Calculations on PdCo3SiGe3 (Cm) (-2.4% equibiaxial strain in (100)) with LDA yield a DOS near EF (about ±0.2 eV) of 0.514 states/eV per atom.
Calculations on Ba5AuZn4 (P4/mmm) (ε_[100] = -1.5%, uniaxial) with PBEsol yield a DOS near EF (about ±0.2 eV) of 0.841 states/eV per atom, a strain energy Es of 0.700 meV/atom and a uniaxial normal stress (compression negative) of -0.539 GPa.
With MS-B86bl, we obtain for Sr2ZnGa (R3m) a DOS near EF (about ±0.2 eV) of 0.903 states/eV per atom and an average electron speed at the Fermi level of 3.428 10⁵ m/s.
With BEEF-vdW, we obtain for A15 V3Al (+1.5% equibiaxial strain in (001)) a DOS near EF (about ±0.2 eV) of 1.730 states/eV per atom and a mean in-plane stress σ∥ (positive = tensile) of 1.499 GPa.